Calculated properties

compound; symmetry; system; theory; remark; formation energy with the Fermi level at midgap [eV]
monoclinic ZrGe2O6; C2/c; fluorine-on-oxygen substitution (F_O), site 8f at 0.13 0.49 0.95, in the growth that favours it most; r2SCAN with HSE06 band edges; further charges may be stable; 0.29
cubic Zn8TeSe7; F-43m; fluorine-on-tellurium substitution (F_Te), in the growth that favours it most; r2SCAN with HSE06 band edges; -; 0.86
hexagonal SrHfSi3O9; P-6c2; oxygen-site vacancy (V_O), site 6k at 0.42 0.29 0.25, in the growth that favours it most; r2SCAN with HSE06 band edges; further charges may be stable; 1.18
tetragonal Ag2ZnSiTe4; I-4; silver-on-zinc antisite (Ag_Zn), in the growth that favours it most; r2SCAN+rVV10 with HSE06 band edges; -; -0.05
wurtzite-stannite Cu2CdSnS4; -; indium-on-cadmium substitution (In_Cd), in the growth that favours it most; r2SCAN with HSE06 band edges; -; 0.23
tetragonal BaAgTeF; P4/nmm; fluorine-on-tellurium antisite (F_Te), in the growth that favours it most; r2SCAN+rVV10 with HSE06 band edges; further charges may be stable; 1.68
cubic MgCd3Te4; P-43m; lithium-on-magnesium substitution (Li_Mg), in the growth that favours it most; r2SCAN+rVV10 with HSE06 band edges; further charges may be stable; 0.22
monoclinic AgGaTeSe; Cc; fluorine-on-tellurium substitution (F_Te), in the growth that favours it most; r2SCAN+rVV10 with HSE06 band edges; -; 1.78